We ran PET-OMat-S (machine-learned potential) on In2NiSn (space group Fm-3m) and found that its elastic constant C11 is 42.82 GPa, its elastic constant C12 is 66.48 GPa and its elastic constant C44 is -25.86 GPa.

We ran DFT (PBEsol) on zincblende SnGe and found that its VRH shear modulus G is 30.38 GPa, its E_VRH is 76.39 GPa, its elastic constant C11 is 81.72 GPa, its elastic constant C12 is 37.81 GPa and its elastic constant C44 is 37.76 GPa.

When cubic perovskite SrSnO3 (-2% uniaxial strain along [001]) is calculated with DFT (PBE) (remark: without LO-TO splitting), the top zone-centre optical mode is 729 cm⁻¹.

When SnSiO4 (space group P21/c) (at 2 GPa) is calculated with rigid-ion Morse (force field), the V/N is 10.0 Å^3/atom.

When LaLuAl2O6 (space group I-42m) (+1.2% uniaxial strain along [001]) is calculated with DFT (PBE), the mean transverse strain ε_trans is -0.402 %.

We ran DFT (PBEsol) on a sheet of Ta3Se4S2 and found that its calculated VBM–CBM gap is 0.00 eV.

We ran PET-OMat-S (machine-learned potential) on ZrGa12 (space group Fm-3m) and found that its E_f is 0.29 eV atom⁻¹.

We ran DFT (r2SCAN) on BaTi2HfO6 (space group P4/mmm) (at 16 GPa) and found that its V/N is 11.0 Å^3/atom.